First-principles data

According to SevenNet-l3i5 (machine-learned potential), ordered RuCoZnSi0.5Ge0.5 [P-4m2, no. 115] ((1+1) SL) has a G_Hill of 23.88 GPa and a polycrystalline Young's modulus (Hill) of 68.81 GPa.
At the MACE-MPA-0+D3(BJ) (machine-learned potential) level, ordered Cd0.5Zn0.5Se0.5Te0.25S0.25 [P3m1, no. 156] ((1+1) SL) shows a G_Hill of 16.61 GPa, a polycrystalline Young's modulus (Hill) of 44.96 GPa, an elastic stiffness c11 of 70.87 GPa, an elastic stiffness c12 of 41.75 GPa, an elastic stiffness c13 of 34.75 GPa and an elastic stiffness c33 of 98.99 GPa.
According to PET-OMat-S (machine-learned potential), HfZrNbNiSi4 [Pm, no. 6] ((1+1) SL) has a G_Hill of 62.90 GPa, a polycrystalline Young's modulus (Hill) of 165.2 GPa, a highest zone-center phonon frequency of the computed cell of 423.7 cm-1, an isotropic Poisson ratio (VRH) of 0.313, a longitudinal sound velocity vl (polycrystalline) of 5.733 km s⁻¹ and a transverse elastic wave velocity in the polycrystal of 2.989 km s⁻¹.
At the EAM (force field) level, TiAlW4 [Cmme, no. 67] ((2+2) SL) shows a G_Hill of 79.90 GPa and a polycrystalline Young's modulus (Hill) of 208.1 GPa.
At the MACE-MPA-0 (machine-learned potential) level, Cs2WBr3Cl3 [R3m] (1 + 1 superlattice) shows a G_Hill of 3.82 GPa, a polycrystalline Young's modulus (Hill) of 9.39 GPa, a highest zone-center phonon frequency of the computed cell of 287.9 cm-1, an isotropic Poisson ratio (VRH) of 0.227, a longitudinal sound velocity vl (polycrystalline) of 1.637 km s⁻¹ and a transverse elastic wave velocity in the polycrystal of 0.972 km s⁻¹.
At the PBE level, ordered In0.5Ga0.5Sb [P-4m2, no. 115] ((3+3) SL) (remark: doubtful) shows a G_Hill of 17.36 GPa, a polycrystalline Young's modulus (Hill) of 45.53 GPa, an isotropic Poisson ratio (VRH) of 0.312, a calculated Vickers hardness (empirical relation) of 2.621 GPa, a longitudinal sound velocity vl (polycrystalline) of 3.444 km s⁻¹ and a transverse elastic wave velocity in the polycrystal of 1.802 km s⁻¹.
According to PET-OMat-S (machine-learned potential), Zr3CN [R-3, no. 148] has a G_Hill of 94.99 GPa, a polycrystalline Young's modulus (Hill) of 241.7 GPa, an elastic stiffness c11 of 298.7 GPa, an elastic stiffness c12 of 117.3 GPa, an elastic stiffness c13 of 109.2 GPa and an elastic stiffness c33 of 324.2 GPa.
At the SevenNet-l3i5 (machine-learned potential) level, La2MnCoSiGe [Pmm2, no. 25] ((1+1) SL) shows a G_Hill of 21.33 GPa, a polycrystalline Young's modulus (Hill) of 56.91 GPa and a highest zone-center phonon frequency of the computed cell of 313.2 cm-1.
According to SevenNet-0 (machine-learned potential), LaCeCu2Sn2 [P-6m2] (2 + 2 superlattice) has a G_Hill of 21.26 GPa and a polycrystalline Young's modulus (Hill) of 57.11 GPa.
According to PET-OMat-S (machine-learned potential), ZrTiSi2 [P21/m] (2 + 2 superlattice) has a G_Hill of 88.54 GPa, a polycrystalline Young's modulus (Hill) of 219.6 GPa and a highest zone-center phonon frequency of the computed cell of 408.6 cm-1.
At the PET-OMat-S (machine-learned potential) level, ZrTiSiGe [Pm] (1 + 1 superlattice) shows a G_Hill of 77.07 GPa, a polycrystalline Young's modulus (Hill) of 193.8 GPa and a highest zone-center phonon frequency of the computed cell of 359.0 cm-1.
According to rev-vdW-DF2, ordered W0.5Mo0.5Se2 [P-6m2, no. 187] has a G_Hill of 33.21 GPa, a polycrystalline Young's modulus (Hill) of 80.70 GPa, an elastic stiffness c11 of 178.0 GPa, an elastic stiffness c12 of 39.38 GPa, an elastic stiffness c13 of 10.48 GPa and an elastic stiffness c33 of 45.70 GPa.